## In₂AsSb₂P₅ in I4̄m2, #119, using the In₂AsAl₂P₅ cell parameters
OFR2 results
density of states within about 0.2 eV of the Fermi level: 0.470 states/eV per atom

## Ag4In3 in I4/mmm, at 20 GPa
r²SCAN results
density of states within about 0.2 eV of the Fermi level: 0.247 states/eV per atom

## SmMn₂Sn₂ in I4/mmm, #139, using the SmMn₂Ge₂ cell parameters
PBEsol+SOC results
density of states within about 0.2 eV of the Fermi level: 2.153 states/eV per atom
largest spin moment on one atom: 5.230 μB
largest orbital moment on one atom, in size: 1.857 μB

## HfMnCoRh in F4̄3m, #216
TPSS results
density of states within about 0.2 eV of the Fermi level: 0.402 states/eV per atom
mean Fermi velocity: 3.754 10⁵ m/s
spin polarisation near the Fermi level: 57.56 %
largest spin moment on one atom: 3.604 μB

## Mn₂Ga₃ in P3̄m1, #164, -3.6% equibiaxial strain in (0001), other strain components zero
GGA-PBEsol results
density of states within about 0.2 eV of the Fermi level: 0.580 states/eV per atom
spin polarisation near the Fermi level: 24.89 %
largest spin moment on one atom: 1.538 μB
magnetocrystalline anisotropy (positive for an easy axis): 0.021 meV/atom
magnetocrystalline anisotropy per volume (positive for an easy axis): 0.257 MJ/m³
orbital moment of the most magnetic element: 0.021 μB

## 2H-VS2 in P63/mmc
LDA results
density of states within about 0.2 eV of the Fermi level: 1.030 states/eV per atom
largest spin moment on one atom: 0.027 μB

## Sr4In3Al in Pmm2, +1.2% shear strain between [100] and [001]
r²SCAN results
density of states within about 0.2 eV of the Fermi level: 0.525 states/eV per atom
energy relative to the unstrained cell: 0.175 meV/atom
shear stress: 0.151 GPa

## SnSi5C2 in Pmm2, +5.4% shear strain between [010] and [100]
r²SCAN+rVV10 results
density of states within about 0.2 eV of the Fermi level: 0.263 states/eV per atom

## NiNb₂S₄Se₂ in C2/m, #12, +1.2% [001]/[010] shear strain
HISS results
density of states within about 0.2 eV of the Fermi level: 0.111 states/eV per atom

## Hf3WCo2Ge3 in Amm2
GGA-PBEsol results
density of states within about 0.2 eV of the Fermi level: 0.536 states/eV per atom

## AuAgBr₅ in C2/m, #12, +1.6% (100) biaxial strain
r²SCAN+D3(BJ) results
density of states within about 0.2 eV of the Fermi level: 0.374 states/eV per atom
energy relative to the unstrained cell: 2.796 meV/atom
mean in-plane stress, positive in tension: 0.840 GPa

## Sr₂Au₄AgSn₃ in P4̄m2, #115, +1% (001) biaxial strain
r²SCAN results
density of states within about 0.2 eV of the Fermi level: 0.333 states/eV per atom
energy relative to the unstrained cell: 1.042 meV/atom
mean in-plane stress, positive in tension: 0.677 GPa